Crystal; Case; Theory; Remark; Result
baddeleyite-type hafnium dioxide; pair made of tin on the hafnium site and indium on the hafnium site (SnHf–InHf), charge 0, spin 1/2, about C1 symmetry, nucleus: O with 3 Hf at 2.03 to 2.16 Å, 2.77 Å from the atom with the most spin; r²SCAN on HSE06 geometries; a lower, rearranged state exists; "¹⁷O quadrupole coupling constant -1.37 MHz; net spin within the atom's Voronoi cell 0.069 electrons"
α-cristobalite SiO2(101) with 4.9 single silanols per nm²; "band of the O-H stretch of weakly hydrogen-bonded OH bonded to Si (the lower in wavenumber of 2 such; one mode per cell) at the reacting site before the step O-H* + SiH3(NiPr2) → O-SiH3* + HNiPr2, 1.6 nm² cell"; rev-vdW-DF2; not checked against measurements; surface-normal component of the infrared intensity per cell 17 km/mol
interstitial H near the HfSiO₄/Si(001) interface; within amorphous HfSiO₄, 0.2 Å from interface 2 (Si (001), lower face, against HfSiO₄), bonding to 1 O for Q = +1 and to 1 Si for Q = -1; TASK; "one site in one model; shallow levels aren't counted; its depth differs with its charge"; "equilibrium charge state at EF = E_VBM of Si 1 e; stable charge state with the Fermi level at the conduction band minimum of Si -1 e"
cubic boron nitride; chromium on the boron site (CrB), spin-polarized, total moment 4 μB at charge state -1 and 5 μB at charge state -2; HISS; such values missed their lab check; "ΔE_rel at q = -1, initial geometry q = -2 0.47 eV; S (q = -1, from the q = -2 geometry) 3.8; energy of the effective phonon mode at charge -1, 1D configuration coordinate for the -1/-2 transition 111 meV; ΔE_rel at q = -2, initial geometry q = -1 0.47 eV; S (q = -2, from the q = -1 geometry) 3.8; energy of the effective phonon mode at charge -2, 1D configuration coordinate for the -1/-2 transition 110 meV"
CH2CCHC adsorbed on Ir(111) precovered with 3.9 C per nm²; 1.03 nm² cell; rev-vdW-DF2; the search may have missed a lower arrangement of the layer; "d_min(C–Ir), adsorbate C to surface Ir 1.98 angstrom; longest carbon-carbon bond length in the adsorbate 1.46 angstrom; longest carbon-hydrogen bond length in the adsorbate 1.10 angstrom"
non-crystalline Al₂O₃ layer over a non-crystalline In₃GaZn₂O₈ underlayer; "O atom (bonded to 1 Zn at 1.88 Å, 1 Ga at 1.92 Å and 1 In at 2.05 Å; 1.7 Å from the defect's centre; 5.9 Å into the amorphous In3GaZn2O8 from the interface) at an O vacancy (charge +2; 6.8 Å into the amorphous In3GaZn2O8 from the interface) in a stack"; HSE06 ΔSCF; "atoms' shifts narrowly missed their lab check; one small model of the interface; includes a wider rearrangement of the stack; an unsure alignment"; O 1s binding energy shift with respect to the same atom without the defect -0.25 eV
amorphous InGaZnO_x (In/Ga/Zn molar ratio 2/3/1); O atom (neighbours Zn at 2.06 Å (which has 5 O), In at 2.14 Å (5 O), In at 2.17 Å (6 O), In at 2.30 Å (6 O)), defect-free, melt-quenched sample 8, broadened by 1 eV, energy scale aligned to the experimental peak of ZnO; LAK with a full core hole on r²SCAN geometries; "not checked against measurements; a learned potential made the glass"; "oxygen K-edge photoabsorption cross section at peak 1 of 3 1.27 Mb; X-ray absorption cross-section σ at the 2nd of 3 O K-edge peaks 0.65 Mb; absolute height of the 3rd of 3 oxygen K-edge absorption peaks 0.37 Mb"
a-Ga-Zn-O (cation ratio Ga:Zn = 1:1); "H atom (neighbours Zn at 1.55 Å (which has 3 O), Zn at 2.20 Å (4 O); nearest O at 2.52 and 2.54 Å) at interstitial H (charge -1; as H on metal; nearest metals Zn at 1.6 Å, Zn at 2.2 Å, Zn at 2.4 Å, Zn at 2.8 Å and Ga at 2.8 Å)"; LAK on r²SCAN geometries; "such values missed their lab check, which had only other elements; a learned potential made the glass; usually not the lowest form at this charge; includes a lasting rearrangement of the glass"; "quadrupolar coupling C_Q(²H) 0.075 MHz; quadrupolar asymmetry 0.03"
reaction Rh(hfac)(a) + H(a) → Rh(a) + Hhfac(a) on Rh(100); Hhfac: hexafluoroacetylacetone (enol), hfac: hexafluoroacetylacetonate; RPBE//rev-vdW-DF2; a bond is so stretched that an adsorbate may be little more than its pieces; reaction barrier referenced to the separately adsorbed reactants 1.18 eV
amorphous InGaZnO_x (In/Ga/Zn molar ratio 1/1/2); "H atom (neighbours Ga at 1.72 Å (which has 5 O), Zn at 2.18 Å (4 O), In at 2.18 Å (5 O); nearest O at 2.41 and 2.42 Å) at interstitial H (charge -1; as H on metal; nearest metals Ga at 1.7 Å, Zn at 2.2 Å, In at 2.2 Å, Zn at 2.8 Å and In at 3.1 Å)"; HSE06 on r²SCAN geometries; "such values missed their lab check, which had only other elements; a learned potential made the glass; usually not the lowest form at this charge"; "quadrupolar coupling C_Q(²H) 0.033 MHz; quadrupolar asymmetry 0.72"
SiI₂N(CH₃)₂* scission to SiIN(CH₃)₂* + I* on Si-terminated ZrSi₂ (021) (axis convention c < a < b); -; r²SCAN+rVV10//rev-vdW-DF2; not checked against measurements; energy change of the surface reaction, each species adsorbed on its own -1.06 eV
PH₃ adsorbed on GaN(101̄0) with one OH on each top Ga and one H on each top N; adsorbed without dissociation, 1.01/nm²; r²SCAN+rVV10; -; "substrate deformation energy E_def,sub 0.02 eV; adsorbate deformation energy 0.00 eV; interaction term of the adsorption energy, with adsorbate and surface in their deformed geometries -0.37 eV; nonlocal dispersion contribution to the adsorption energy -0.16 eV; change in zero-point vibrational energy on adsorption 0.05 eV; highest harmonic vibrational frequency of the adsorbate 2415 cm^-1"